First-principles data

1. Mn7Pd9 (I4/mmm): r²SCAN thermal pressure coefficient along the a axis at room temperature 5.5 MPa/K, b-axis thermal pressure coefficient at room temperature 5.5 MPa/K, thermal pressure slope ∂Pth/∂T along c at room temperature 5.2 MPa/K
2. orthorhombic Sc2TiO5 (Cmc21, no. 36): r²SCAN spontaneous electric polarisation (Ps) 46.3 μC/cm², upper limit of the energy barrier to polarisation reversal 87.5 meV atom⁻¹, upper bound to the double-well depth of the polar distortion 7.5 meV atom⁻¹, upper limit on the intrinsic ferroelectric switching field Esw 124 MV/cm, total-energy difference E(nonpolar reference) − E(polar) 7.5 meV atom⁻¹
3. MnTe6O13 (R-3): HSE ε∞ 4.55, index of refraction (n) 2.13, birefringence Δn 0.125, R (below Eg) 0.131, electronic polarizability volume 38.3 Å³ per formula unit
4. α-B6O, T/K = 300: r²SCAN 50% thermal conductivity accumulation frequency 158 cm-1, 90% thermal conductivity accumulation frequency 335 cm-1
5. chalcopyrite MgGeP2: r²SCAN hole Fröhlich mass 0.40 m_0, me* (Fröhlich model) 0.36 m_0
6. TlPrTe2 (R-3m): HSE intrinsic σ/τ along the a axis at 600 K 0.00068 ×10¹⁸ per Ω m s, intrinsic σ/τ along the a axis at 900 K 0.026 ×10¹⁸ per Ω m s, intrinsic σ/τ along c at 600 K 0.00055 ×10¹⁸ per Ω m s, intrinsic σ/τ along c at 900 K 0.021 ×10¹⁸ per Ω m s
7. orthorhombic MgZnPdO4 (Imma, no. 74): r²SCAN energy above hull (E_hull) 0.0 meV atom⁻¹, cohesive energy Ec 4.25 eV/atom, ρ 5.71 g/cm³
8. triclinic CuWO4 (P-1, no. 2), T/K = 300: r²SCAN median speed of heat-carrying phonons along the lowest-κ direction 1.5 km/s, median lifetime of the phonons responsible for heat conduction along the hardest heat-flow direction 16 ps